{"formula": "pyrite-type PtN2", "case": "under biaxial strain of +0.8% in the (001) plane", "xc": "HISS", "remark": "doubtful", "hole conductivity effective mass (directional harmonic mean) [m_e]": 0.291}
{"formula": "Nb2SrBa3O9", "sg": "P-3m1, no. 164", "case": "[11-20] axis strained uniaxially by +2.4%", "xc": "r²SCAN", "hole conductivity effective mass (directional harmonic mean) [m_e]": 1.846, "strain energy per atom [meV atom⁻¹]": 3.959, "axial stress under uniaxial loading (tensile positive) [GPa]": 3.513}
{"formula": "GaRh2Sc", "sg": "Cmcm, no. 63", "xc": "GGA-PBEsol", "formation energy per atom [eV/atom]": -0.78}
{"formula": "Ni4HfS4", "sg": "I-42m, no. 121", "case": "under biaxial strain of -0.5% in the (110) plane", "xc": "GGA-PBEsol", "cell volume per atom [Å³ per atom]": 16.0}